According to hybrid DFT (HSE06), intermetallic Ti2Cu3 (I4/mmm, tetragonal) ((001) in-plane biaxial strain of +0.5%) has a density of states within about 0.2 eV of the Fermi level of 0.408 states/eV per atom and a spin polarisation near the Fermi level of -9.30 %. At the rev-vdW-DF2 level, ZrPtSe3Te (Pm, monoclinic) ([001] axis strained uniaxially by -1.5%) shows a density of states within about 0.2 eV of the Fermi level of 0.210 states/eV per atom, an energy relative to the unstrained cell of 1.309 meV/atom and a uniaxial stress, positive in tension of -1.159 GPa. According to DFT-PBEsol, TiNiGe (P-62m) (-1.6% biaxial strain in the (10-10) plane) has a density of states within about 0.2 eV of the Fermi level of 0.623 states/eV per atom, an energy relative to the unstrained cell of 6.202 meV/atom and a mean in-plane stress, positive in tension of -4.712 GPa. At the DFT (r2SCAN) level, the zirconium sulfide Zr2S (P63/mmc, hexagonal) (P = 7.5 GPa) shows a density of states within about 0.2 eV of the Fermi level of 0.376 states/eV per atom. At the WC level, intermetallic Au7Cu2 (C2/m, monoclinic) shows a density of states within about 0.2 eV of the Fermi level of 0.293 states/eV per atom. At the DFT (r2SCAN) level, In2Ga2Sb3As (R3m) shows a density of states within about 0.2 eV of the Fermi level of 0.054 states/eV per atom. At the DFT (LDA) level, intermetallic PtCu3 (P4/nmm, tetragonal) ((001) in-plane biaxial strain of +2.4%) shows a density of states within about 0.2 eV of the Fermi level of 0.486 states/eV per atom. According to rSCAN, HfZrSbP (P-6m2) has a density of states within about 0.2 eV of the Fermi level of 0.228 states/eV per atom. According to MS-PBEl, Ta2WSiC4 (P3m1) (+1.5% biaxial strain in the (0001) plane) has a density of states within about 0.2 eV of the Fermi level of 0.483 states/eV per atom. According to r2SCAN+SOC, the scandium silver arsenide ScAg5As (P4/mmm, tetragonal) ((001) in-plane biaxial strain of -1%) has a density of states within about 0.2 eV of the Fermi level of 0.517 states/eV per atom, an energy relative to the unstrained cell of 0.901 meV/atom and a mean in-plane stress, positive in tension of -0.742 GPa. At the DFT (r2SCAN) level, Hf3GeN (Cmcm) (-0.8% biaxial strain in the (100) plane) shows a density of states within about 0.2 eV of the Fermi level of 0.379 states/eV per atom, an energy relative to the unstrained cell of 2.144 meV/atom and a mean in-plane stress, positive in tension of -2.541 GPa. According to hybrid DFT (HSE06), intermetallic W3Ru4Ti (I4/mmm, tetragonal) (using the Nb3Ru4Ti cell parameters) has a density of states within about 0.2 eV of the Fermi level of 0.495 states/eV per atom. At the rVV10+SOC level, Sc2MnRh3 (P-3m1) shows a density of states within about 0.2 eV of the Fermi level of 0.293 states/eV per atom, a largest spin moment on one atom of 3.692 μB and a largest orbital moment on one atom, in size of 0.022 μB. At the rev-vdW-DF2 level, CrP2Se6 (R3, rhombohedral) shows a density of states within about 0.2 eV of the Fermi level of 0.481 states/eV per atom and a largest spin moment on one atom of 2.459 μB. According to r2SCAN+rVV10, perovskite-type Rh3LaB has a density of states within about 0.2 eV of the Fermi level of 0.709 states/eV per atom, a shear modulus (Hill average) of 69.28 GPa, a Young's modulus (Hill average) of 184.6 GPa, an elastic constant C11 of 320.2 GPa, an elastic constant C12 of 115.7 GPa and an elastic constant C44 of 53.14 GPa. At the DFT (LDA) level, intermetallic LiPt2 (Fd-3m, cubic) (remark: doubtful) shows a density of states within about 0.2 eV of the Fermi level of 0.372 states/eV per atom. At the DFT (r2SCAN) level, intermetallic TiPdAu (I4mm, tetragonal) shows a density of states within about 0.2 eV of the Fermi level of 0.458 states/eV per atom and a mean Fermi velocity of 4.096 10⁵ m/s. According to DFT (r2SCAN), Hf3FeRh2 (P4/mmm) has a density of states within about 0.2 eV of the Fermi level of 0.662 states/eV per atom, a spin polarisation near the Fermi level of 20.38 % and a largest spin moment on one atom of 1.667 μB. At the WC level, the palladium boride Pd2B (Pnnm, orthorhombic) (P = 4 GPa) shows a density of states within about 0.2 eV of the Fermi level of 0.275 states/eV per atom. According to optB86b-vdW, SiMnSe4 (C2/m, monoclinic) has a density of states within about 0.2 eV of the Fermi level of 0.250 states/eV per atom, a spin polarisation near the Fermi level of -11.38 % and a largest spin moment on one atom of 2.871 μB. According to hybrid DFT (HSE06), La3CdO (Pm-3m) has a density of states within about 0.2 eV of the Fermi level of 0.467 states/eV per atom. At the MN15-L level, Ga2Y2Ge2N (I4/mmm, tetragonal) shows a density of states within about 0.2 eV of the Fermi level of 0.368 states/eV per atom. According to DFT (r2SCAN), the mercury tin selenide Hg3Sn2Se5 (I4/mmm, tetragonal) has a density of states within about 0.2 eV of the Fermi level of 0.262 states/eV per atom. According to HSEsol, ordered W0.5Mo0.5IrRu2 (Amm2, orthorhombic) (using the WMoIr2Co4 cell parameters) has a density of states within about 0.2 eV of the Fermi level of 0.347 states/eV per atom.